DFT results

Rh(001)/wz-AlN(0001)/Rh(001) heterostructure under short-circuit conditions, 8 cation monolayers numbered in the direction of the polarization, single-domain state, abrupt contacts to face-centred cubic Rh strained onto the film / r2SCAN+rVV10 (remark: not checked against measurements) / out-of-plane polar offset Δz(cation–anion) at cation plane 1 0.54 Å / out-of-plane polar offset Δz(cation–anion) at cation plane 2 0.59 Å / out-of-plane polar offset Δz(cation–anion) at cation plane 3 0.59 Å / out-of-plane polar offset Δz(cation–anion) at cation plane 4 0.59 Å / out-of-plane polar offset Δz(cation–anion) at cation plane 5 0.59 Å / out-of-plane polar offset Δz(cation–anion) at cation plane 6 0.59 Å
InGaZnO4 in a low-density amorphous state at 5.53 g/cm³, O atom (bonded to 1 In and 2 Zn at 1.87 to 2.07 Å), quenched structure 8, no defects / LAK on r2SCAN geometries (remark: such values missed their lab check; a learned potential made the glass) / ¹⁷O C_Q 3.14 MHz
oxidative insertion of Ru(dmbd)(CO)2 into CH4 affording RuH(dmbd)(CH3)(CO)2 in the gas phase, dmbd: 2,3-dimethylbutadiene / ωB97M-V//ωB97X-D3(BJ) (remark: this method missed its lab check on activation energies) / ΔH_TS (298 K, singlet, step 2 of 2, vs. separated reactants) 52.0 kJ mol⁻¹
oxidative addition reaction PtCl2(CO) + SiH2Cl2 → Pt(SiH2Cl)Cl3(CO) in the gas phase / transition-state theory with Eckart tunneling on CCSD(T)//ωB97X-D3(BJ) (remark: the same calculation in ωB97M-V missed its lab check on rates; part of the path wasn't followed, so the barrier may be higher; overstated, as the saddle lies below the reactants; may be far slower at low pressure; its basis overbinds saddles with such heavy atoms, so the barrier is probably too low) / log₁₀ of the rate coefficient in cm³ molecule⁻¹ s⁻¹ at 100 °C in the high-pressure limit -12.7 / log₁₀ of the rate coefficient in cm³ molecule⁻¹ s⁻¹ at 200 °C in the high-pressure limit -13.3 / log₁₀ of the rate coefficient in cm³ molecule⁻¹ s⁻¹ at 300 °C in the high-pressure limit -13.6 / log₁₀ of the rate coefficient in cm³ molecule⁻¹ s⁻¹ at 400 °C in the high-pressure limit -13.9
gaseous MoCl4(NMe2)⁺, singlet, cation of: tetrachloro(dimethylamido)molybdenum / ωB97X-D3(BJ) / shortest Mo–Cl bond length (central atom to ligand) 2.198 Å / maximum Mo–Cl distance (central atom to ligand) 2.267 Å / distance between Mo and N 1.812 Å / smallest angle between two Mo–Cl bonds at the same Mo atom 88 degrees / widest angle at molybdenum between two Mo–Cl bonds 175 degrees / smallest Cl–Mo–N valence angle 93 degrees
the reaction CH3CO* → CH2CO* + H* on Si-terminated CoSi2(111) / rev-vdW-DF2 / transition-state C–H bond length for the bond being broken 1.68 Å / magnitude of the TS imaginary frequency with the slab atoms held fixed 1046 cm^-1 / Bader charge on the adsorbate in the transition state (net) -1.24 e / zero-point vibrational energy correction to the forward reaction barrier -0.17 eV
CO2 adsorption complex on clean Ir(111), molecular adsorbate, areal density 0.98 nm⁻² / vdW-DF2 (remark: the same calculation in r2SCAN+rVV10 missed its lab check) / adsorption energy, negative when adsorption is favourable -0.17 eV
an O vacancy holding one H in amorphous In-Zn oxide (In:Zn = 1:5), charge +1, with H bonded to Zn at 1.75 Å, In at 2.03 Å, and 2.79 Å from the nearest O / DFT-r2SCAN (remark: a learned potential made the glass; this method's wavenumbers just missed their lab check) / highest H vibrational frequency in the harmonic approximation 1140 cm^-1 / Bader net charge on hydrogen -0.46 e
Ga_Al at the 180° (21-30) domain wall in wurtzite AlN, IDB* inversion domain boundary, kinks every 2½ unit cells, wall step by motion of these kinks, defect charge 0, 1 defect per 123 Å² of wall / PBEsol on r2SCAN+rVV10 geometries (remark: not checked against measurements) / barrier to the wall stepping through the defect in the more favorable direction 1.388 eV / E_a for the wall step through the defect, harder direction 1.388 eV / E_a for domain-wall motion past the defect (overall, easy direction) 1.502 eV / ΔE_barrier for the DW to pass the defect, overall, harder direction 1.503 eV / ΔE‡ for motion of the undefected domain wall, same area of wall 1.397 eV
O vacancy in amorphous In–Ga–Zn–O with a cation ratio In:Ga:Zn of 4:1:1, structure 1, 174 atoms per cell / DFT-r2SCAN (remark: a learned potential made the glass; not checked against measurements) / percolation barrier for migration, referenced to the deepest site, charge +2 1.42 eV
solid molybdenum formation via MoCl4(g) + 2/3 (CH3)2NNH2(g) → Mo(s) + 4/3 HCN(g) + 4 HCl(g) / rev-vdW-DF2 (remark: this method missed its lab check, putting depositions too far uphill) / electronic energy change of the reaction, ΔE 2.49 eV / Gibbs reaction energy at 200 °C, all gases at 1 bar each -0.35 eV / Gibbs reaction energy at 300 °C, all gases at 1 bar each -0.84 eV / Gibbs reaction energy at 400 °C, all gases at 1 bar each -1.33 eV
the reaction Ta(N(CH3)2)(NH)* → Ta(N(CH3)2)* + NH* on N-terminated ε-TaN(10-11) / optB88-vdW//rev-vdW-DF2 (remark: the same calculation in rev-vdW-DF2 missed its lab check; the saddle has no imaginary mode on a rigid slab) / intrinsic activation energy of the surface step, from the adsorbed reactant 0.81 eV
Q³ α-cristobalite SiO2(101) surface (4.9 SiOH nm⁻²), band of the Si-O stretch of OH bonded to In and Si (mixed with the motion of the slab's own bonds; one mode per cell) at the reacting site after the step O-H* + InMe3 → O-InMe2* + CH4, 1.6 nm² surface cell / rev-vdW-DF2 (remark: such values missed their lab check in r2SCAN+rVV10; the product may have lower forms) / band position (harmonic approximation) 832 cm^-1
polar o-Hf0.5Zr0.5O2 with 9.38% of the cations replaced by Ce, fully relaxed (zero stress), one Zr15Hf14Ce3O64 SQS realization, single ferroelectric domain, Voigt axes 1 ∥ long lattice vector and 3 ∥ P counted from fluorite / DFT-r2SCAN (remark: not checked against measurements) / C11 347 GPa / C22 389 GPa / C33 384 GPa / C23 133 GPa / C13 109 GPa / C12 138 GPa
rocksalt-structured Zn0.67Mg0.33O with substitutional Be at a cation fraction of 16.7%, σ = 0, single SQS configuration, Zn24Mg16Be8O48 / HSE06 on r2SCAN+rVV10 geometries (remark: not checked against measurements) / highest occupied level relative to that of the wurtzite phase, aligned at the anions 0.62 eV / conduction-band offset relative to the wurtzite phase, aligned at the anions 0.51 eV
Br atom transfer from adsorbed MoOBr3 to the Si-terminated (112) surface of tetragonal MoSi2, leaving MoOBr2* / harmonic transition-state theory on optB88-vdW//rev-vdW-DF2 (remark: the same calculation in rev-vdW-DF2 missed its lab check on barriers) / lg(k_fwd/s⁻¹) at 200 °C 9.3 / lg(k_fwd/s⁻¹) at 300 °C 9.9 / lg(k_fwd/s⁻¹) at 400 °C 10.2 / log10 of the backward rate constant in site⁻¹ s⁻¹ at 300 °C and unit coverages 5.0
the reaction Mo(NH2)Cl4* → Mo(NH2)Cl3* + Cl* on Mo/N-terminated β-Mo2N(001) / RPBE//rev-vdW-DF2 / intrinsic activation energy of the surface step, from the adsorbed reactant 0.29 eV
adsorbed Al(CH3CH(CH2)CH3)3 on the aluminum-terminated (100) surface of RuAl / rev-vdW-DF2 (remark: this method missed its lab check) / surface binding energy of the adsorbate, E_b (negative if bound) -1.55 eV / E_form (ref. Al(s), CH4(g), H2(g)) 6.25 eV
single Na atom on suspended pristine single-layer h-BN, 2% biaxial tension applied / RPBE on r2SCAN+rVV10 geometries (remark: not checked against measurements) / trans-sheet penetration energy barrier measured from the as-landed position 9.08 eV
gas-phase reaction Al(CH3CH(CH2)CH3)2Cl → AlH(CH3CH(CH2)CH3)Cl + CH3C(CH2)CH3 / ωB97M-V//PBE0-D3(BJ) in PySCF (remark: this method missed its lab check on main-group barriers) / ΔH‡(298 K), single step 112.3 kJ mol⁻¹
Hf on Ga's site with added H near the interface of amorphous HfO2 on amorphous InGa3Zn2O8, 2.8 Å into the amorphous InGa3Zn2O8 from interface 1 / DFT-HSE06 (remark: one site in one model) / net magnetic moment (spin only) in charge state +2 0.00 Bohr magnetons
orthorhombic Hf0.5Zr0.5O2(100) slab supported on non-crystalline SiO2, Hf atom (bonded to 7 O at 2.02 to 2.25 Å; 6.4 Å into the orthorhombic Hf0.5Zr0.5O2 from the interface) in a stack / DFT-HSE06 (remark: one small model of the interface; the alloy is an ordered stand-in) / q_Hf (IAO, ground state) 1.55 e
atomic nitrogen adsorbed on rhodium (111) with fluorine preadsorbed at 11.9 atoms/nm², supercell area of 1.01 nm² / RPBE//rev-vdW-DF2 (remark: the same calculation in rev-vdW-DF2 missed its lab check on clean surfaces) / ΔE_f [NH3(g)/H2(g) reference] 1.69 eV / change in adsorption energy relative to the clean surface (positive = weaker binding) 0.92 eV
gas-phase dissociative ionization e⁻ + PH2(NEtMe) → PH2 + NEtMe⁺ (rearranged) + 2 e⁻ / ωB97M-V//ωB97X-D3(BJ) (remark: not checked against measurements) / thermodynamic threshold (T = 0 K) 7.99 eV